First-principles data

## CaLa2GeN (#123), lattice parameters set to CaLa2SnN values
r²SCAN results
average DOS within approximately ±0.2 eV of the Fermi level: 0.451 states/eV per atom

## Fr2K2OBrCl (I4mm)
PET-MAD-S 1.6 (machine-learned potential) results
K0: 14 GPa

## ScMoB2 (Amm2)
HSE results
calculated electronic band gap: 0.00 eV

## HfZrTiTe6 (#156)
HSE results
remark: doubtful: it includes the strain energy of another functional's geometry
E_form: -0.96 eV per atom